First-principles data

crystal; case; functional; remark; result
amorphous HfO2 with 6.7 OH/nm²; "reaction O-[C3H9Si]* + GaMe3 → O-GaMe2* + [C3H9Si]Me (GaMe3 = trimethylgallium) at a full inhibitor layer of (dimethylamino)trimethylsilane (bound by SiMe3(NMe2) + H* → SiC3H9* + C2H7N; 2.5 per nm²), less one molecule per cell,, in-plane cell area 1.19 nm²"; r2SCAN+rVV10; "not checked against measurements; one patch of a glass that a learned potential made"; "energy of the transition state with respect to the separated reactants 1.22 eV; energy barrier with respect to the adsorbed state 2.31 eV; ΔE_r for forming the adsorbed products from the non-interacting reactants -0.26 eV; reaction energy including product desorption, relative to the separated reactants 0.21 eV"
bare Ru(0001); "reaction RuO4 → RuO3* + O* at a full inhibitor layer of acetic acid (bound by AcOH → C2H3O2* + ½ H2; 7.6 per nm²), 1.57 nm² cell"; r2SCAN+rVV10; "not checked against measurements; from a constrained structure, not a true saddle; the inhibitors move aside, over an unknown barrier; the top may be a constrained point on the way into the layer"; "energy of the transition state with respect to the separated reactants -0.17 eV; ΔE_TS, inhibited minus uninhibited surface, each at its best site 5.09 eV"
clean W(110) surface; "reaction Mo(NtBu)2(NMe2)2 → Mo(NtBu)(NMe2)2* + NtBu* (Mo(NtBu)2(NMe2)2 = bis(tert-butylimido)bis(dimethylamido)molybdenum) at a full inhibitor layer of butanethiol (bound by BuSH → C4H9S* + ½ H2; 6.1 per nm²), less one molecule per cell,, in-plane cell area 1.48 nm²"; r2SCAN+rVV10; "not checked against measurements; a surface atom is drawn up, over an unknown barrier; from a constrained structure, not a true saddle; its electronic state is in doubt; the reference layer relaxed to a lower form"; "energy of the transition state with respect to the separated reactants 6.85 eV; energy barrier with respect to the adsorbed state 7.61 eV; ΔE_TS, inhibited minus uninhibited surface, each at its best site 12.02 eV"